HISS gives a boron interstitial defect in monoclinic HfO2 (net spin 0 μB at charge +3 and 1 μB at charge +2, in a metastable form at charge +3) (remark: one charge is never the lowest (negative U); such values missed their lab check) a relaxation energy (charge +3, from the geometry of charge +2) of 2.27 eV, a Huang Rhys factor (charge +3, from the geometry of charge +2) of 56, an effective phonon energy (charge +3, along the +3/+2 configuration coordinate) of 37 meV and an effective phonon energy (charge +2, along the +3/+2 configuration coordinate) of 46 meV.